DFT results

| formula | space group | functional | result |
|---|---|---|---|
| monoclinic Y6SnBi2Te3 | C2/m, #12 | r2SCAN+rVV10 | real part of the relative permittivity at 633 nm 8.2; imaginary dielectric function ε_2(633 nm) 9.1 |
| orthorhombic BaCu5P3 | Cmcm, #63 | DFT (r2SCAN) | plasma energy ħω_p 3.35 eV; rms Fermi velocity ⟨v_F²⟩^(1/2) 4.31 ×10⁵ m/s; ρ_0λ product 20.2 ×10⁻¹⁶ Ω m²; min. plasma freq. 2.14 eV; plasma frequency along the direction where it is highest 4.24 eV; product of bulk resistivity and mean free path (ρ_0λ) along the optimal axis 12.8 ×10⁻¹⁶ Ω m² |
| orthorhombic HfP2O7 | Pnnm, #58 | hybrid DFT (HSE06) | computed energy band gap 6.8 eV |
| monoclinic Pd8PtZn2 | C2/m, #12 | DFT (r2SCAN) | color coordinate L* 85; a* value 0.00; b* 4; CIELAB chroma 4 |